First-principles data

Compound & Space group & Case & Theory & Remark & CBM effective mass [m₀] \\
\hline
LuInOSe$_{2}$ & P4/nmm, #129 & - & DFT (PBEsol) & - & 0.12 \\
Cd4Mg3ZnS2Te6 & Cm & - & vdW-DF-C09 & - & 0.12 \\
InAlN$_{2}$ & Pmc2$_{1}$, #26 & - & DFT (PBEsol) & - & 0.17 \\
Ca2TiSe4 & Cmmm & - & DFT (PBEsol) & doubtful: the gap is so narrow that the bands may be inverted & 0.34 \\
CdZn3S3Se & Cm & - & DFT (PBEsol) & - & 0.14 \\
Ba2Ca2Sb2Se & I4/mmm & - & MN12-SX & - & 0.34 \\
SiSn & I-4 & +1.6% biaxial strain in the (001) plane, other dimensions held & GLLB-SC & - & 0.14 \\
Bi2InS4I & C2/m & +3% biaxial strain in the (001) plane & DFT (PBEsol) & - & 0.36 \\
Sr2MgH6 & P-3m1 & -1% uniaxial strain along [11-20] & DFT (PBEsol) & doubtful & 0.40 \\
Rb$_{2}$PbI$_{4}$ & C2/m, #12 & - & mTASK & - & 0.65 \\
C6N6S3 & P21 & - & r²SCAN+D3(BJ) & - & 1.51 \\
C$_{2}$H$_{4}$N$_{2}$O$_{2}$ & P2$_{1}$/c, #14 & - & DFT-LDA & - & 1.46 \\